When BeInAlS4 (#82) is calculated with r2SCAN, the formation energy per atom is -1.09 eV atom⁻¹.
We ran PBEsol on MgPbHgSnTe4 (#10) and found that its formation energy per atom is -0.35 eV atom⁻¹.
We ran PBEsol on MgRh3In2 (P-3m1) and found that its formation energy per atom is -0.52 eV atom⁻¹.
When ZnTiTeO6 (#149) is calculated with LDA (remark: doubtful: it includes the strain energy of another functional's geometry), the formation energy per atom is -2.08 eV atom⁻¹.
When ordered Cd0.8Zn0.2S0.4Se0.6 (#44) is calculated with PBEsol, the formation energy per atom is -0.62 eV atom⁻¹.
We ran PET-MAD-S 1.6 (machine-learned potential) on La2Ti4PdRh3 (Amm2) and found that its formation energy per atom is -0.64 eV atom⁻¹.
When C5N4 (R3c) is calculated with rVV10, the formation energy per atom is 0.58 eV atom⁻¹.
When PtPd3 (#187) is calculated with r2SCAN, the formation energy per atom is 0.00 eV atom⁻¹.